In₂BP₃ (space group I4̄m2, No. 119) by PET-OMAD-S (machine-learned potential) → formation enthalpy 0.04 eV/atom
CsNO2 (space group Amm2) by DFT (r2SCAN) → formation enthalpy -1.00 eV/atom [measured: CsNO2 (Pm-3m): formation enthalpy -85 kcal/mol (298 K)]
Zr₂TiTe₆ (space group R3̄, No. 148) by rVV10 → formation enthalpy -0.77 eV/atom
RbCdBiF₆ (space group P312, No. 149) by TM (remark: doubtful: it includes the strain energy of another functional's geometry) → formation enthalpy -2.46 eV/atom
Y₃CdAl₃Ge₂ (space group P6̄2m, No. 189) by DFT (r2SCAN) → formation enthalpy -0.61 eV/atom
Na₂CuBi (space group Cmcm, No. 63) by SevenNet-0 (machine-learned potential) → formation enthalpy -0.21 eV/atom
TaNb2VC4 (space group P3m1) by WC (remark: doubtful: it includes the strain energy of another functional's geometry) → formation enthalpy -0.14 eV/atom
TiRuPdPt (space group Pmmm, No. 47) by TPSS → formation enthalpy -0.56 eV/atom